Calculated properties

Crystal; Case; Theory; Remark; Result
pre-abstraction complex for IrH(PF₃)₄ + Cl → Ir(PF₃)₄ + HCl (gas phase); in the doublet electronic state; ωB97X-D3(BJ); -; "S_rel (298 K, 1 bar, separated reactants as zero) -122.8 J/(mol K); r_Ir–Cl (extra reactant–reactant bond) 2.80 Å; Ir-Cl MBO (additional reactant–reactant bond) 0.40; r_P–Cl (extra reactant–reactant bond) 3.09 Å; P-Cl MBO (additional reactant–reactant bond) 0.12; sum of Hirshfeld charges on the atoms of the first reactant 0.32 e"
product adduct in the gas-phase ligand-exchange reaction of BH₂CH₃ with SiH₄ to give BH₃ and SiH₃CH₃; spin multiplicity 1; ωB97X-D3(BJ); -; "S_rel (298 K, 1 bar, separated reactants as zero) -133.7 J/(mol K); r_B–Si (extra reactant–reactant bond) 2.19 Å; B-Si MBO (additional reactant–reactant bond) 0.35; r_B–H (extra reactant–reactant bond) 1.29 Å; B-H MBO (additional reactant–reactant bond) 0.44; sum of Hirshfeld charges on the atoms of the first reactant -0.21 e"
product adduct in the gas-phase ligand-exchange reaction of Mo(CH₂CHCH₂)₄ with Si₂H₆ to give MoH(CH₂CHCH₂)₃ and CH₂CHCH₂SiH₂SiH₃; spin multiplicity 1; ωB97X-D3(BJ); -; "S_rel (298 K, 1 bar, separated reactants as zero) -135.6 J/(mol K); r_Mo–Si (extra reactant–reactant bond) 2.67 Å; Mo-Si MBO (additional reactant–reactant bond) 0.44; r_Mo–H (extra reactant–reactant bond) 1.75 Å; Mo-H MBO (additional reactant–reactant bond) 0.45; sum of Hirshfeld charges on the atoms of the first reactant 0.09 e"
the product complex of the gas-phase silylation MoOCl3 + SiH2Cl2 → MoO(SiHCl2)Cl2 + HCl; doublet; ωB97X-D3(BJ); -; "S_rel (298 K, 1 bar, separated reactants as zero) -155.7 J/(mol K); sum of Hirshfeld charges on the atoms of the first reactant -0.06 e; summed atomic spin populations Σρ_spin of the reactant 1 fragment 0.98"
reactant complex of the gas-phase oxidative addition Ir(MeCp) + Cl2 → Ir(MeCp)Cl2; 2S+1 = 3; ωB97X-D3(BJ); -; "S_rel (298 K, 1 bar, separated reactants as zero) -120.3 J/(mol K); sum of Hirshfeld charges on the atoms of the first reactant 0.00 e; summed atomic spin populations Σρ_spin of the reactant 1 fragment 1.98"
the product complex of the gas-phase protolysis Pt(CH3)3Cp + CH3OH → Pt(CH3O)(CH3)3 + CpH; singlet; ωB97X-D3(BJ); -; "S_rel (298 K, 1 bar, separated reactants as zero) -180.6 J/(mol K); sum of Hirshfeld charges on the atoms of the first reactant 0.26 e"
product complex of the gas-phase reaction Hf(CH3O)(MeCp)2(CH3) + HOSiH2OSiH2OH → Hf(OSiH2OSiH2OH)(CH3O)(MeCp)(CH3) + MeCpH; "singlet; path: direct proton transfer from the second OH; second reactant: a molecular model of a pair of neighbouring silanols; surface modeled: silica; MeCpH: 1-methylcyclopentadiene"; ωB97X-D3(BJ); -; "S_rel (298 K, 1 bar, separated reactants as zero) -191.3 J/(mol K); r_Hf–O (extra reactant–reactant bond) 2.47 Å; Hf-O MBO (additional reactant–reactant bond) 0.26; sum of Hirshfeld charges on the atoms of the first reactant 0.20 e"
the reactant complex of the gas-phase silylation Ir(acac)(CO)2 + Si2Cl6 → Ir(SiCl3)(CO)2 + SiCl3OC(CH3)(CHC(CH3)(O)); "singlet; acac: acetylacetonate"; ωB97X-D3(BJ); -; "S_rel (298 K, 1 bar, separated reactants as zero) -174.0 J/(mol K); sum of Hirshfeld charges on the atoms of the first reactant -0.02 e"
precursor complex in the gas-phase ligand metathesis of BBr₂CH₃ with Al(CH₃)₃ giving BBr(CH₃)₂ and Al(CH₃)₂Br; spin multiplicity 1; ωB97X-D3(BJ); -; "S_rel (298 K, 1 bar, separated reactants as zero) -210.1 J/(mol K); r_C–Al (extra reactant–reactant bond) 2.16 Å; C-Al MBO (additional reactant–reactant bond) 0.40; r_H–Al (extra reactant–reactant bond) 2.04 Å; H-Al MBO (additional reactant–reactant bond) 0.12; r_B–Al (extra reactant–reactant bond) 2.31 Å"
product complex of the gas-phase abstraction Co(tmeda)Cl2 + NH2 → Co(CH3N(CH3)CH2CHN(CH3)CH3)Cl2 + NH3; "triplet; tmeda: tetramethylethylenediamine"; ωB97X-D3(BJ); spin-contaminated; "S_rel (298 K, 1 bar, separated reactants as zero) -121.7 J/(mol K); r_Co–N (extra reactant–reactant bond) 2.18 Å; Co-N MBO (additional reactant–reactant bond) 0.35; sum of Hirshfeld charges on the atoms of the first reactant -0.06 e; summed atomic spin populations Σρ_spin of the reactant 1 fragment 1.96"
the product complex of the gas-phase protolysis Hf(CH3O)4 + HBr → Hf(CH3O)3Br + CH3OH; singlet; ωB97X-D3(BJ); -; "S_rel (298 K, 1 bar, separated reactants as zero) -137.0 J/(mol K); sum of Hirshfeld charges on the atoms of the first reactant 0.10 e"
the product complex of the gas-phase protolysis Sc(N(CH3)2)3 + N2H4 → Sc(N(CH3)2)2(NH2NH) + HN(CH3)2; singlet; ωB97X-D3(BJ); -; "S_rel (298 K, 1 bar, separated reactants as zero) -158.3 J/(mol K); sum of Hirshfeld charges on the atoms of the first reactant 0.04 e"
product complex of the gas-phase abstraction Al(CH3CH(CH3)O)(CH3)2 + NH2 → Al(CH3CH(CH3)O)(CH2)(CH3) + NH3; in the doublet electronic state; ωB97X-D3(BJ); -; "S_rel (298 K, 1 bar, separated reactants as zero) -154.0 J/(mol K); r_Al–N (extra reactant–reactant bond) 2.06 Å; Al-N MBO (additional reactant–reactant bond) 0.52; sum of Hirshfeld charges on the atoms of the first reactant -0.15 e; summed atomic spin populations Σρ_spin of the reactant 1 fragment 0.99"
encounter complex in the gas-phase protolytic reaction of Zr(NH₂)₃Cl with NH₃ yielding Zr(NH₂)₄ and HCl; spin multiplicity 1; ωB97X-D3(BJ); -; "S_rel (298 K, 1 bar, separated reactants as zero) -130.8 J/(mol K); sum of Hirshfeld charges on the atoms of the first reactant -0.24 e"
the product complex of the gas-phase ligand exchange Al(CH3)2Cl + Al(N(CH3)2)3 → Al(N(CH3)2)(CH3)Cl + Al(N(CH3)2)2(CH3); singlet; ωB97X-D3(BJ); -; "S_rel (298 K, 1 bar, separated reactants as zero) -221.5 J/(mol K); r_Al–N (extra reactant–reactant bond) 1.94 Å; Al-N MBO (additional reactant–reactant bond) 0.67; sum of Hirshfeld charges on the atoms of the first reactant -0.20 e"
the reactant complex of the gas-phase ligand exchange Rh(EtCp)(cod) + AlH3 → RhH(cod) + AlH2(EtCp); "singlet; cod: 1,5-cyclooctadiene"; ωB97X-D3(BJ); -; "S_rel (298 K, 1 bar, separated reactants as zero) -165.2 J/(mol K); r_Rh–Al (extra reactant–reactant bond) 2.77 Å; Rh-Al MBO (additional reactant–reactant bond) 0.32; sum of Hirshfeld charges on the atoms of the first reactant 0.36 e"
the reactant complex of the gas-phase protolysis SiBr2(OH)2 + H2O → SiBr(OH)3 + HBr; singlet; ωB97X-D3(BJ); -; "S_rel (298 K, 1 bar, separated reactants as zero) -130.3 J/(mol K); sum of Hirshfeld charges on the atoms of the first reactant -0.09 e"
precursor complex in the gas-phase ligand metathesis of TaH₂F₃ with BH₃ giving TaH₃F₂ and BH₂F; spin multiplicity 1; ωB97X-D3(BJ); -; "S_rel (298 K, 1 bar, separated reactants as zero) -158.4 J/(mol K); r_Ta–B (extra reactant–reactant bond) 2.24 Å; Ta-B MBO (additional reactant–reactant bond) 0.61; r_Ta–H (extra reactant–reactant bond) 2.05 Å; Ta-H MBO (additional reactant–reactant bond) 0.31; r_H–B (extra reactant–reactant bond) 1.25 Å"
intermediate complex in the ligand exchange HfHI₃ + BH₃ → HfH₂I₂ + BH₂I in the gas phase; in the singlet state, with the new bonds and those yet to be cleaved; ωB97X-D3(BJ); -; "S_rel (298 K, 1 bar, separated reactants as zero) -150.2 J/(mol K); r_Hf–B (extra reactant–reactant bond) 2.41 Å; Hf-B MBO (additional reactant–reactant bond) 0.37; r_Hf–H (extra reactant–reactant bond) 2.15 Å; Hf-H MBO (additional reactant–reactant bond) 0.24; sum of Hirshfeld charges on the atoms of the first reactant 0.12 e"
TiI₄·CH₃C(O)OH adduct preceding gas-phase protolysis to Ti(CH₃C(O)O)I3 and HI; spin multiplicity 1; ωB97X-D3(BJ); -; "S_rel (298 K, 1 bar, separated reactants as zero) -142.0 J/(mol K); sum of Hirshfeld charges on the atoms of the first reactant -0.21 e"
reactant complex of the gas-phase abstraction Mo((CH3)3CN)2(N(CH3)2)2 + CH3 → Mo((CH3)3CN)2(CH3NCH2)(N(CH3)2) + CH4; in the doublet electronic state; ωB97X-D3(BJ); -; "S_rel (298 K, 1 bar, separated reactants as zero) -114.6 J/(mol K); sum of Hirshfeld charges on the atoms of the first reactant 0.00 e; summed atomic spin populations Σρ_spin of the reactant 1 fragment 0.04"
post-abstraction complex for Zn(C₂H₅)₂ + O → Zn(CH₃CH)(C₂H₅) + OH (gas phase); 2S+1 = 3; ωB97X-D3(BJ); -; "S_rel (298 K, 1 bar, separated reactants as zero) -83.7 J/(mol K); r_Zn–O (extra reactant–reactant bond) 1.80 Å; Zn-O MBO (additional reactant–reactant bond) 0.94; sum of Hirshfeld charges on the atoms of the first reactant 0.47 e; summed atomic spin populations Σρ_spin of the reactant 1 fragment 1.98"
an intermediate of the gas-phase protolysis Rh(hfac)(CO)2 + (CH3)2NNH2 → Rh(CH3N(CH3)NH)(CO)2 + Hhfac; "singlet, whose only reacting bonds are the old H-N and the new Rh-N; Hhfac: hexafluoroacetylacetone (enol), hfac: hexafluoroacetylacetonate"; ωB97X-D3(BJ); -; "S_rel (298 K, 1 bar, separated reactants as zero) -162.0 J/(mol K); sum of Hirshfeld charges on the atoms of the first reactant -0.43 e"
precursor complex in the gas-phase ligand metathesis of TiH₃F with BH₃ giving TiH₄ and BH₂F; spin multiplicity 1; ωB97X-D3(BJ); -; "S_rel (298 K, 1 bar, separated reactants as zero) -142.4 J/(mol K); r_Ti–B (extra reactant–reactant bond) 2.12 Å; Ti-B MBO (additional reactant–reactant bond) 0.61; r_Ti–H (extra reactant–reactant bond) 1.93 Å; Ti-H MBO (additional reactant–reactant bond) 0.29; r_H–B (extra reactant–reactant bond) 1.25 Å"
reactant complex of the gas-phase abstraction Cu(P(CH3)3)Cp + NH2 → Cu(P(CH2)(CH3)2)Cp + NH3; in the doublet electronic state; ωB97X-D3(BJ); -; "S_rel (298 K, 1 bar, separated reactants as zero) -132.0 J/(mol K); r_Cu–N (extra reactant–reactant bond) 1.94 Å; Cu-N MBO (additional reactant–reactant bond) 0.81; sum of Hirshfeld charges on the atoms of the first reactant 0.35 e; summed atomic spin populations Σρ_spin of the reactant 1 fragment 0.81"
encounter complex in the gas-phase protolytic reaction of WCl₅ with PH₃ yielding W(PH₂)Cl₄ and HCl; in the doublet electronic state; ωB97X-D3(BJ); -; "S_rel (298 K, 1 bar, separated reactants as zero) -148.2 J/(mol K); sum of Hirshfeld charges on the atoms of the first reactant -0.29 e; summed atomic spin populations Σρ_spin of the reactant 1 fragment 0.98"
the reactant complex of the gas-phase oxidative addition Ru(cod)(CO)2 + CH3OH → RuH(CH3O)(cod)(CO)2; "singlet; cod: 1,5-cyclooctadiene"; ωB97X-D3(BJ); -; "S_rel (298 K, 1 bar, separated reactants as zero) -165.7 J/(mol K); sum of Hirshfeld charges on the atoms of the first reactant -0.15 e"
the reactant complex of the gas-phase abstraction Rh(Me-amd)(CO)2 + O → Rh(CH3NC(CH2)NCH3)(CO)2 + OH; "triplet; Me-amd: N,N'-dimethylacetamidinate"; ωB97X-D3(BJ); -; "S_rel (298 K, 1 bar, separated reactants as zero) -127.6 J/(mol K); r_Rh–O (extra reactant–reactant bond) 2.10 Å; Rh-O MBO (additional reactant–reactant bond) 0.81; sum of Hirshfeld charges on the atoms of the first reactant 0.34 e; summed atomic spin populations Σρ_spin of the reactant 1 fragment 0.75"
reactant complex of the gas-phase protolysis SiH2(N(CH3)2)(OH) + H2O → SiH(N(CH3)2)(OH)2 + H2; spin multiplicity 1; ωB97X-D3(BJ); -; "S_rel (298 K, 1 bar, separated reactants as zero) -140.7 J/(mol K); sum of Hirshfeld charges on the atoms of the first reactant 0.00 e"
reactant complex of the gas-phase protolysis Ti(N(CH3)2)2Cl2 + N2H4 → Ti(N(CH3)2)(NH2NH)Cl2 + HN(CH3)2; spin multiplicity 1; ωB97X-D3(BJ); -; "S_rel (298 K, 1 bar, separated reactants as zero) -174.1 J/(mol K); sum of Hirshfeld charges on the atoms of the first reactant -0.17 e"
product complex of the gas-phase abstraction Ni(tmeda)Cl2 + O → Ni(CH3N(CH3)CH2CHN(CH3)CH3)Cl2 + OH; "triplet; tmeda: tetramethylethylenediamine"; ωB97X-D3(BJ); -; "S_rel (298 K, 1 bar, separated reactants as zero) -108.2 J/(mol K); r_Ni–O (extra reactant–reactant bond) 1.92 Å; Ni-O MBO (additional reactant–reactant bond) 0.64; sum of Hirshfeld charges on the atoms of the first reactant 0.44 e; summed atomic spin populations Σρ_spin of the reactant 1 fragment 1.94"
reactant complex of the gas-phase silylation Ti(N(CH3)2)4 + SiH2Cl2 → Ti(N(CH3)2)3(SiHCl2) + HN(CH3)2; spin multiplicity 1; ωB97X-D3(BJ); -; "S_rel (298 K, 1 bar, separated reactants as zero) -203.5 J/(mol K); r_Ti–Cl (extra reactant–reactant bond) 2.73 Å; Ti-Cl MBO (additional reactant–reactant bond) 0.36; r_N–Si (extra reactant–reactant bond) 1.97 Å; N-Si MBO (additional reactant–reactant bond) 0.61; sum of Hirshfeld charges on the atoms of the first reactant 0.21 e"